Ta₃TiC₄(11-20) surface (R-3m), 6.2 Å thick by MACE-MPA-0 (machine-learned potential) → E_surf 2.91 J m⁻²
CdHg₄SeTe₄(010) surface (Imm2), 4.6 Å thick by DFT (PBEsol) → E_surf 0.16 J m⁻²
CoGaGe(100) surface (P4/nmm), 11.8 Å thick by DFT-LDA → E_surf 1.34 J m⁻²
SrMgGe3 (Cmcm), (001) surface, 6.1 Å film by DFT-LDA (remark: doubtful: it includes the strain energy of another functional's geometry) → E_surf 0.87 J m⁻²
InAlBi2 (I-42d), (110) surface, 4.6 Å film by DFT (PBEsol) → E_surf 0.35 J m⁻²
Pd₂InGa(110) surface (P4/mmm), 4.3 Å thick by PET-MAD-S 1.6 (machine-learned potential) → E_surf 1.00 J m⁻²
manganese pyroarsenate(110) surface (C2/m), 15.7 Å thick by DFT (PBEsol) (remark: not the ground state) → E_surf 0.43 J m⁻²
BaSrPt₂Ga₂(11-20) surface (P-3m1), 8.7 Å thick by r²SCAN+SOC (remark: doubtful: it includes the strain energy of another functional's geometry) → E_surf 0.85 J m⁻²